monoclinic Si(PO4)(OH) in C2/c
functional: r2SCAN
electronic part of the relative permittivity (ε_el): 2.78
index of refraction: 1.67
birefringence magnitude: 0.034
below-bandgap Fresnel reflectance: 0.063
clamped-ion polarisability: 6.28 Å³ per formula unit
max. polar LO freq.: 3656 cm^-1